Computed values

PBEsol gives Sn substituting for As in NaNiAsO4 in R-3 (1 in 6) a total spin magnetic moment of the cell of 11 Bohr magnetons and a max. atomic spin moment ms of 1.528 Bohr magnetons.
r2SCAN+rVV10 gives the (101) face of La4 O2 Sn3 Sr2 in I4/mmm, no. 139 (14.5 Å thin film) a specific surface energy of 0.89 J m⁻².
PBEsol gives the point defect Au_Pt in Cu3Au-type Pt3In (1 out of 24) a substitution energy E_sub of 0.26 eV.
r2SCAN gives As1 Ga1 In2 P2 in P-3m1, no. 164 a DOS near EF (about ±0.4 eV) of 0.431 states/eV per atom.
MACE-MPA-0 (machine-learned potential) predicts that Co1 Ni1 Ru2 in R-3m, no. 166 has a lowest zone-center optical phonon frequency (negative if imaginary) of 89.75 cm-1.
PBEsol gives the (001) surface of LaPd4Sn6 in I-42m (5.0 Å film) (remark: doubtful) a DOS near EF (about ±0.2 eV) of 0.599 states/eV per atom.
rev-vdW-DF2 predicts that the point defect Fe_Pt (site 2 of 5) in Pd3 Pt12 V1 in P4/mmm, no. 123 (8.33% Fe doping) has a DOS near EF (about ±0.4 eV) of 1.114 states/eV per atom, a spin polarization near the Fermi level of -4.17 %, a total spin magnetic moment of the cell of 5.443 Bohr magnetons and a max. atomic spin moment ms of 3.184 Bohr magnetons.
r2SCAN+SOC gives the (10-10) surface of Pd2Au3CuSn6 in P-3m1 (3.6 Å film) an electron work function of 4.55 eV.
PET-OMat-S (machine-learned potential) gives Co1 Mo1 Ni2 Si4 W1 in Cm, no. 8 an average volume per atom of 14.2 Å³ per atom.
r2SCAN+D3(BJ) predicts that In substituting for Zn (next to 4 Al, 4 Ta and 4 Zn) in Ta2Zn3Al3 in Pmmm (1 in 12) has a DOS near EF (about ±0.4 eV) of 0.318 states/eV per atom.
r2SCAN+rVV10 predicts that Al1 O3 Sb1 in R3m, no. 160 has an average volume per atom of 11.2 Å³ per atom.
r2SCAN gives the neutral point defect V_Hf (site 2 of 3) in Hf3 N6 Ti2 Zr1 in P1, no. 1 (36-site supercell) a DOS near EF (about ±0.4 eV) of 0.306 states/eV per atom.
vdW-DF-cx gives the (110) face of Ru2 Ti3 in P4/mmm, no. 123 (4.3 Å thin film) an electron work function of 3.89 eV.
HISS predicts that the (100) surface of Mg2SnSiAs4 in I-4 (12.0 Å film) has an ionization energy of 5.33 eV.
HSE12 predicts that a 2D sheet of Pt1 S6 Sn2 has an ionization energy of 7.21 eV.
HSE06 gives the (010) face of Cu2 I3 in Cc, no. 9 (12.3 Å thin film) an electron work function of 6.36 eV.